gaseous BBr, name: boron monobromide / ωB97X-D3(BJ) / zero-point vibrational energy (ZPVE) 0.044 eV / harm. freq. 705 1/cm
gaseous GaMe(NEt2), name: (diethylamido)(methyl)gallium / ωB97X-D3(BJ) / zero-point vibrational energy (ZPVE) 4.765 eV